Computed values

1. Mg2RuIn in P63/mmc: MACE-MPA-0 (machine-learned potential) K_0 71 GPa
2. CsRbH2Cl4 in I422: vdW-DF-cx K_0 15 GPa
3. V2Co2Au in P4/mbm: DFT (PBEsol) K_0 231 GPa
4. Ti3Au4Al in I4/mmm: DFT (PBEsol) K_0 154 GPa
5. FeNi4Al3 in Cmmm: EAM (force field) (remark: not the ground state) K_0 101 GPa
6. Sc2S2Te in Immm: MACE-MPA-0 (machine-learned potential) K_0 43 GPa
7. CuTaNbSb3 in I212121: PET-OMAD-S (machine-learned potential) K_0 131 GPa
8. ordered BaZnSi0.5Sn0.5 in P-6m2: DFT (PBEsol) K_0 44 GPa
9. BaY3Ru in Pmma: DFT (PBEsol) K_0 30 GPa
10. CoAu5 in P4/mmm: EAM (force field) K_0 172 GPa
11. TiSTe in P2/m: rVV10 K_0 36 GPa
12. LiCrSe2 in R-3m: DFT (PBEsol) K_0 56 GPa
13. Fe3Al5 in P4/mmm: PET-OMat-S (machine-learned potential) K_0 149 GPa
14. VSi2O6 in C2/c: DFT (PBEsol) K_0 112 GPa
15. ordered In0.25Al0.375Ga0.375Te0.5S0.5 in Cm: PET-OMAD-S+D3(BJ) (machine-learned potential) K_0 38 GPa
16. ZrAuAl in F-43m: hybrid DFT (HSE06) K_0 128 GPa